DFT results

Compound & Case & Functional & Remark & Transition level above valence band of amorphous In2O3 (+2/0) [eV] \\
\hline
O vacancy next to 2 substitutional N on 2 neighboring O sites, near the interface of amorphous HfO2 on amorphous In2O3 & 2.0 Å into the amorphous HfO2 from interface 1 & TASK & one site in one model; the same calculation in HSE06 missed its lab check & 1.44 \\